DFT results

We ran rVV10 on the neutral Si vacancy (V$_{\mathrm{Si}}$) (site 1 of 5) in Si$_{13}$Sn in No. 146 (42-atom cell, Si-rich) (remark: doubtful: it includes the strain energy of another functional's geometry) and found that its energy of formation is 2.53 eV.
When the neutral Si vacancy (V$_{\mathrm{Si}}$) in C54-Si$_2$Ti (36-atom cell, Si-rich) is calculated with SevenNet-0 (machine-learned potential), the energy of formation is 1.13 eV.
We ran r2SCAN on a neutral S vacancy (site 1 of 8) in HfSn3S8 in Cm (24-atom cell, from the pure elements) (remark: doubtful: it includes the strain energy of another functional's geometry) and found that its energy of formation is 1.87 eV.
When neutral antisite Ga on the Au sublattice (Ga$_{\mathrm{Au}}$) in Al$_5$Au$_4$Ga$_3$ in No. 215 (24-atom cell, from the pure elements) is calculated with SevenNet-0 (machine-learned potential), the energy of formation is 1.08 eV.
When the neutral Be vacancy (V$_{\mathrm{Be}}$) in BBe$_2$F$_2$KO$_3$ in No. 155 (36-atom cell, from the pure elements) is calculated with PBEsol, the energy of formation is 9.92 eV.
We ran SevenNet-0+D3(BJ) (machine-learned potential) on neutral antisite S on the Se sublattice (S$_{\mathrm{Se}}$) (site 2 of 5) in MoS$_3$Se$_5$W$_3$ in No. 156 (36-atom cell, from the pure elements) and found that its energy of formation is -0.52 eV.
We ran PBE on a neutral Zr-on-Hf antisite (next to 3 C and 3 N) in Hf2ZrC2N in P3m1 (under +2.4% of biaxial strain in the (0001) plane, 24-atom cell, from the pure elements) and found that its energy of formation is 0.10 eV.
We ran r2SCAN on the neutral O vacancy (V$_{\mathrm{O}}$) (site 5 of 6) in O$_8$Ti$_3$Zr in No. 25 (48-atom cell, from the pure elements) and found that its energy of formation is 5.91 eV.
We ran MACE-MPA-0 (machine-learned potential) on a neutral Al self-interstitial (Al$_{\mathrm{i}}$) in AlC$_2$V in No. 160 (28-atom cell, from the pure elements) and found that its energy of formation is -0.62 eV.
When neutral C in an interstitial position (C$_{\mathrm{i}}$) in Ir$_2$O$_8$RuW in No. 65 (24-atom cell, from the pure elements) is calculated with LAK (remark: doubtful: it includes the strain energy of another functional's geometry), the energy of formation is 3.27 eV.
When a neutral Mg vacancy (site 1 of 4) in Ca2Mg4AsBi3 in P3m1 (30-atom cell, from the pure elements) is calculated with PET-OMat-S+D3(BJ) (machine-learned potential), the energy of formation is 1.69 eV.
When a neutral Sn vacancy (site 1 of 4) in Sn4Si4C5Ge3 in Pm (32-atom cell, from the pure elements) is calculated with r2SCAN, the energy of formation is 2.63 eV.
When a neutral In vacancy in YScInN3 in P3m1 (24-atom cell, from the pure elements) is calculated with SevenNet-l3i5 (machine-learned potential), the energy of formation is 3.84 eV.
When neutral antisite Cu on the Sb sublattice (Cu$_{\mathrm{Sb}}$) in CuMgSb in No. 119 (under -1.5% of biaxial strain in the (001) plane, 24-atom cell, from the pure elements) is calculated with PBEsol, the energy of formation is 1.61 eV.
We ran MACE-MPA-0+D3(BJ) (machine-learned potential) on a neutral Te vacancy (site 1 of 6) in a sheet of Bi3SbTe6 (20-atom cell, from the pure elements) and found that its energy of formation is 1.18 eV.
When the neutral Ag vacancy (V$_{\mathrm{Ag}}$) (next to 9 Ag and 3 Au) in Ag$_3$Au in No. 187 (36-atom cell, Ag-rich) is calculated with PBE (remark: doubtful: it includes the strain energy of another functional's geometry), the energy of formation is 0.64 eV.
When the neutral Sr vacancy (V$_{\mathrm{Sr}}$) in cubic O$_3$SrTi in No. 221 (40-atom cell, from the pure elements) is calculated with r2SCAN, the energy of formation is 9.58 eV.
We ran vdW-DF-cx on a neutral O vacancy (site 1 of 3) in CaSO4 in Pmn21 (24-atom cell, from the pure elements) (remark: doubtful: it includes the strain energy of another functional's geometry) and found that its energy of formation is 2.74 eV.
When the neutral As vacancy (V$_{\mathrm{As}}$) (site 2 of 5) in As$_5$In$_6$P in No. 156 (36-atom cell, from the pure elements) is calculated with PET-OMat-S (machine-learned potential), the energy of formation is 2.15 eV.
When a neutral Ga-on-Se antisite in Ga4SeS3 in P3m1 (32-atom cell, from the pure elements) is calculated with PBE+D3(BJ) (remark: doubtful), the energy of formation is 3.08 eV.
When a neutral O vacancy (4-fold site) in SnSiO4 in Cmmm (24-atom cell, from the pure elements) is calculated with PBE+D3 (remark: doubtful: it includes the strain energy of another functional's geometry), the energy of formation is 3.19 eV.
We ran r2SCAN on neutral O in an interstitial position (O$_{\mathrm{i}}$) in CGeSi$_4$ in No. 156 (24-atom cell, from the pure elements) and found that its energy of formation is -3.03 eV.
We ran MACE-MPA-0 (machine-learned potential) on neutral antisite Sn on the Si sublattice (Sn$_{\mathrm{Si}}$) (3-fold site) in CSiSn in No. 156 (24-atom cell, from the pure elements) and found that its energy of formation is 0.68 eV.
When the neutral W vacancy (V$_{\mathrm{W}}$) in PtW in No. 123 (32-atom cell, W-rich) is calculated with PBE, the energy of formation is 1.26 eV.